First-principles data

formula; system; functional; remark; result
reaction Ru(Me-amd)(CO)2* → Ru(Me-amd)(CO)* + CO* on Ru(0001); Me-amd: N,N'-dimethylacetamidinate; RPBE//rev-vdW-DF2; this method puts whole depositions too far uphill; reaction energy at infinite separation of the adsorbed species -0.53 eV
reaction Al(N(CH3)2)* → Al* + N(CH3)2* on Al/Sc-terminated Al3Sc(111); -; r2SCAN+rVV10//rev-vdW-DF2; this method puts whole depositions too far uphill; reaction energy at infinite separation of the adsorbed species 0.07 eV
elementary step HCHO* → CH2* + O* on the Si-terminated (011) surface of MnP-type RhSi (axes b < a < c); -; RPBE//rev-vdW-DF2; not checked against measurements; reaction energy at infinite separation of the adsorbed species 0.35 eV
bare Mo(110) surface; "reaction MoO2(acac)2 → C10H13MoO6* + H* (by C-H scission; MoO2(acac)2 = bis(acetylacetonato)dioxomolybdenum), supercell area of 1.54 nm²"; rev-vdW-DF2//r2SCAN+rVV10; "not checked against measurements; other bonds change too"; adsorbed-product state energy with respect to the isolated reactants (with annealing of the surface) -6.67 eV
amorphous MoO3 with 4.1 OH per nm² (a model of molybdenum's native oxide); reaction O-H* + MoCp2H2 → O-MoH(C5H5)2* + H2 (MoCp2H2 = bis(cyclopentadienyl)dihydridomolybdenum), 1.46 nm² cell; optB88-vdW//r2SCAN+rVV10; "not checked against measurements; one patch of a glass that a learned potential made"; ΔEr for non-interacting reactants going to non-interacting products -1.54 eV
amorphous TiO2 with 4.1 OH per nm²; "reaction O-H* + MoCl5 → O-MoCl4* + HCl at a full inhibitor layer of aniline (bound by aniline + OH* → C6H6N* + H2O; 2.7 per nm²), 1.46 nm² cell"; r2SCAN+rVV10; "not checked against measurements; one patch of a glass that a learned potential made"; ΔEr for non-interacting reactants going to non-interacting products -0.30 eV
decomposition of adsorbed Al(CH3)2 to adsorbed Al(CH3) and adsorbed CH3 on Al-terminated θ-CuAl2(001); -; optB88-vdW//rev-vdW-DF2; this method puts whole depositions too far uphill; reaction energy at infinite separation of the adsorbed species -0.19 eV
otherwise bare Si(001)-2×1 with a single-atomic-layer Ge termination; "reaction SiH2CH3* → SiH2* + CH3* (decomposition of an adsorbed fragment; the group's CH3 moves to a surface Ge atom that is two bonds from its site, and its Si atom bonds to a surface Ge atom that is two bonds from its site) at the two atoms of one dimer (Ge-SiH2CH3 and Ge-H), surface supercell of 2.36 nm²"; rev-vdW-DF2//r2SCAN+rVV10; "not checked against measurements; a state with two lone dangling bonds may have a lower, spin-polarized form"; ΔrE 0.47 eV
bare Co(0001) surface; "reaction [C6H17N2Si]* + Ru(EtCp)2 → EtCp* + [C6H17N2Si]Ru(EtCp)* (Ru(EtCp)2 = bis(ethylcyclopentadienyl)ruthenium) at a full inhibitor layer of bis(dimethylamino)dimethylsilane (bound by SiMe2(NMe2)2 → SiC6H17N2* + ½ H2; 0.7 per nm²), supercell area of 1.47 nm²"; optB88-vdW//r2SCAN+rVV10; not checked against measurements; reaction energy before product desorption, relative to the separated reactants -0.04 eV
CH2CHCCH(ads) → CH2CHCC(ads) + H(ads) on IrAl(110) with mixed Al/Ir termination; -; rev-vdW-DF2; not checked against measurements; reaction energy at infinite separation of the adsorbed species 0.57 eV
amorphous Si3N4 with 4.3 NH2 and 4.3 NH per nm²; "reaction [C5H7O2]* + Ru(PhEt)(Et-chd) → [C5H7O2]Ru(PhEt)* + Et-chd (Ru(PhEt)(Et-chd) = (1-ethyl-1,4-cyclohexadiene)(ethylbenzene)ruthenium) at a full inhibitor layer of acetylacetone (enol) (bound by Hacac + NH2* → C5H7O2* + NH3; 3.4 per nm²), 1.16 nm² cell"; rev-vdW-DF2//r2SCAN+rVV10; "not checked against measurements; its edge-sharing tetrahedra may be unusually reactive; one patch of a glass that a learned potential made; the slab has a lower form"; ΔEr for non-interacting reactants going to non-interacting products 2.20 eV
dissociation of SiCl2N(C(CH3)(NCH3))(CH3)* into Me-amd* and SiCl2* on Ru/Si-terminated RuSi(110) (CsCl structure); Me-amd: N,N'-dimethylacetamidinate; rev-vdW-DF2; not checked against measurements; reaction energy at infinite separation of the adsorbed species 0.11 eV
dissociation of adsorbed CH3C(CH3)(O)NC(CH3)N into adsorbed CH3C(CH3)NC(CH3)N and O on Cu(111); -; rev-vdW-DF2; not checked against measurements; reaction energy at infinite separation of the adsorbed species 0.27 eV
reaction CoCp(CO)* → Co(CO)* + (Cp)* on Al/Co-terminated CoAl(110); -; rev-vdW-DF2; this method puts whole depositions too far uphill; reaction energy at infinite separation of the adsorbed species 0.93 eV
Ir(111) with a terrace F coverage of 1.0 nm⁻²; etch step *IrF2 + *F → IrF3(g) (the Ir is an adatom, and takes F from the terrace), cell area 1.02 nm²; RPBE//r2SCAN+rVV10; "not checked against measurements; a structure isn't fully relaxed; the open-shell product is less sure"; "reaction energy with the separated products as the final state 2.65 eV; ΔE_des of the gaseous product 2.73 eV"
the reaction CCCCC* → CCC* + C2* on Al-terminated RuAl(100); -; optB88-vdW//rev-vdW-DF2; not checked against measurements; reaction energy at infinite separation of the adsorbed species 0.96 eV
Ta(NH2)Cl(ads) → TaCl(ads) + NH2(ads) on ε-TaN(10-11) (N termination); -; rev-vdW-DF2; this method puts whole depositions too far uphill; reaction energy at infinite separation of the adsorbed species -0.06 eV
the reaction CH3CH2CH2CH3* → CH3CH2CH2CH2* + H* on Co/Si-terminated CoSi(100); -; rev-vdW-DF2; not checked against measurements; reaction energy at infinite separation of the adsorbed species 0.08 eV
the reaction SiH2N(CH3)2* → SiHN(CH3)2* + H* on Ni-terminated δ-Ni2Si(100) (axes b < a < c); -; rev-vdW-DF2; not checked against measurements; reaction energy at infinite separation of the adsorbed species 0.24 eV
otherwise H-passivated 4H-SiC(0001) surface with bilayer-high steps; reaction H(g) + NH2* → NH* + H2(g) (abstraction by a radical) at a surface C atom at a step's edge, H adsorbed on a neighbouring C atom, 2.62 nm² slab cell; HSE06-D3(BJ)//r2SCAN+rVV10; not checked against measurements; energy change on going from the separated reactants to the separated products -0.44 eV
CCHCHCCO* dissociation into CCHCHC* and CO* on Rh(211); -; RPBE//rev-vdW-DF2; not checked against measurements; reaction energy at infinite separation of the adsorbed species -1.03 eV
the reaction CH3NC* → CH2NC* + H* on W(110); -; rev-vdW-DF2; not checked against measurements; reaction energy at infinite separation of the adsorbed species 0.00 eV
amorphous Al2O3 with 7.2×10¹⁴ OH/cm²; reaction O-H* + WOCl4 → O-WOCl3* + HCl, supercell area of 1.11 nm²; HSE06-D3(BJ)//r2SCAN+rVV10; "not checked against measurements; one patch of a glass that a learned potential made; other bonds change too; the slab has a lower form"; "reaction energy before product desorption, relative to the separated reactants -1.97 eV; ΔEr for non-interacting reactants going to non-interacting products -1.44 eV; energy required to desorb the gaseous product 0.53 eV"
NHN_ad → NH_ad + N_ad on TiN(100) (mixed N and Ti termination); -; RPBE//rev-vdW-DF2; not checked against measurements; reaction energy at infinite separation of the adsorbed species 0.48 eV